[r²SCAN+rVV10] KLiNb2O4 (P-3m1): net magnetic moment = 0.0 μB/atom
[r²SCAN] aluminum tantalum oxide (Al₂TaO₅) (P3, trigonal): net magnetic moment = 0.0 μB/atom
[r²SCAN+U] BaV8O20 (P2): net magnetic moment = 0.0 μB/atom
[r²SCAN+rVV10] yttrium bismuth hafnium oxide (YBiHfO₅) (Pna2₁, orthorhombic): net magnetic moment = 0.0 μB/atom
[r²SCAN] nickel copper silicide (NiCuSi₂) (P3̄m1, trigonal): net magnetic moment = 0.0 μB/atom
[r²SCAN+rVV10] Bi2ZnFeTe5 (P2/m): net magnetic moment = 0.0 μB/atom
[r²SCAN] nickel palladium thallium hydride (NiPd₁₁Tl₄H₃) (Pmmm, orthorhombic) (remark: the magnetic order is undecided): net magnetic moment = 0.0 μB/atom
[r²SCAN+rVV10] mercury palladium selenide (HgPdSe₂) (P4₂/mmc, tetragonal): net magnetic moment = 0.0 μB/atom
[r²SCAN] SrCoSb2S5 (P4/mbm) (remark: the magnetic order is undecided): net magnetic moment = 0.1 μB/atom
[r²SCAN] Co₆Ni₄Pd₃Cu₁₁ intermetallic (P4mm, tetragonal) (remark: the magnetic order is undecided): net magnetic moment = 0.6 μB/atom
[r²SCAN] barium indium aluminum silicide (BaInAlSi) (I4₁, tetragonal): net magnetic moment = 0.0 μB/atom
[r²SCAN] Nb3C (Pnma): net magnetic moment = 0.0 μB/atom